{"formula": "isolated slab with 6 metal-atom layers built from bulk ferroelectric Pca21 ZrO2 in the (011) orientation", "case": "P ∥ c, 3 H2O(ads) per face and 1 H⁺ transferred (+ face → − face) per 38 Å² cell", "xc": "r²SCAN+rVV10", "remark": "not checked against measurements", "surface stress along the cell's 5.27 Å edge (positive if tensile) [N/m]": -0.27, "surface stress perpendicular to the cell's 5.27 Å edge (positive if tensile) [N/m]": 1.17, "magnitude of the shear surface stress along the cell's 5.27 Å edge [N/m]": 0.12}